Calculated properties

crystal; symmetry; case; theory; remark; result
InAl2BSb4; P-4m2; -; PET-OMat-S (machine-learned potential); -; volume per atom 28.5 Å³ per atom
Pb3HfTiMnO9; P3m1; -; mBJ; -; net spin moment 0.20 μB per atom
calcium vanadium oxide Ca₃V₂O₈; No. 12; -; DFT-PBEsol; -; volume per atom 12.8 Å³ per atom
europium ruthenium arsenide EuRuAs; No. 129; -; HSE06+D3(BJ); -; frequency of the lowest Γ-point optical mode (negative values denote imaginary frequencies) 94.00 1/cm
BaSr2ZnTe4; P2/m; -; optB88-vdW; doubtful: it includes the strain energy of another functional's geometry; ΔHf -1.31 eV/atom
cesium vanadium oxide Cs₃VO₄; No. 44; -; DFT-PBEsol; doubtful; hole effective mass mh* harmonically averaged over directions 3.989 m₀
MgPd₃ intermetallic; No. 59; at 3 GPa; DFT (r2SCAN); -; "lattice parameter a 4.512 Å; cell parameter along the b axis 5.597 Å; lattice parameter c 4.749 Å; crystallographic density Dx 9.514 g/cm^3; nearest-neighbor distance averaged over all atoms 2.743 Å; shortest Pd–neighbor distance in the first coordination shell 2.741 Å"
hafnium tin oxide HfSn₃O₈; No. 65; -1.5% biaxial strain in the (100) plane; PBE0@PBE; -; calculated smallest valence-to-conduction band gap at the same k-point 4.647 eV
WMoSSe₃; No. 11; -; r²SCAN+D3(BJ); -; "shortest Mo–neighbor distance in the first coordination shell 2.412 Å; maximum first-shell bond length around molybdenum 2.538 Å"
hafnium tantalum cobalt silicide HfTaCoSi₂; No. 119; -; DFT-PBEsol; without LO-TO splitting; highest-frequency Γ mode without LO–TO splitting 540 1/cm
tungsten molybdenum sulfide WMo₂S₆; -; 2D sheet, +3% biaxial strain in its plane; DFT (r2SCAN); -; electron effective mass m* 0.33 m₀
AlAsO₄; No. 20; -3% biaxial strain in the (001) plane, other dimensions held; DFT (LDA); -; electron effective mass m* 0.59 m₀
GdGa₂ intermetallic; No. 191; -; DFT (r2SCAN); -; "electronic DOS in a window of about ±0.2 eV centered on the Fermi energy 0.354 states/eV per atom; mean Fermi velocity ⟨vF⟩ 6.486 10⁵ m/s; spin polarization near EF -6.71 %; maximum atom-resolved spin moment 6.873 Bohr magnetons"
MgZn6Se5Te2; R3m; +0.8% biaxial strain in the (0001) plane; hybrid DFT (HSE06); -; calculated smallest valence-to-conduction band gap at the same k-point 1.301 eV
BaSrLaBiO₆; No. 8; -; DFT (r2SCAN); doubtful; hole effective mass mh* harmonically averaged over directions 1.259 m₀
HfCo₇ intermetallic; No. 187; -; DFT-PBEsol; -; calculated band gap Eg 0.00 eV
HfGeO₄; No. 65; -; hybrid DFT (HSE06); -; maximum first-shell bond length around oxygen 2.091 Å
GaSCl; Amm2; +1.5% biaxial strain in the (001) plane; PET-OMAD-S+D3(BJ) (machine-learned potential); doubtful: it relaxed to a cell whose proportions differ from the given one's by over 8%; volume per atom 24.0 Å³ per atom
niobium nickel germanide NbNiGe; No. 129; -; DFT (r2SCAN); -; ΔHf -0.49 eV/atom
iron vanadium oxide Fe₂V₂O₇; No. 15; -; PET-OMat-S (machine-learned potential); -; volume per atom 14.5 Å³ per atom
YCrRh₆ intermetallic; No. 123; -; DFT-PBEsol; -; frequency of the lowest Γ-point optical mode (negative values denote imaginary frequencies) 88.62 1/cm
RbIF₆; No. 166; -; DFT (r2SCAN); -; median energy of optical transitions 8.576 eV
iron gallium germanide Fe₅Ga₂Ge; No. 139; -; SevenNet-0 (machine-learned potential); -; "GH 59.34 GPa; Hill-averaged Young's modulus 158.8 GPa; C11 201.0 GPa; C12 146.5 GPa; C13 145.9 GPa; C33 190.2 GPa"
Na₂TcFCl₅; No. 107; -; DFT (r2SCAN); -; ΔHf -1.48 eV/atom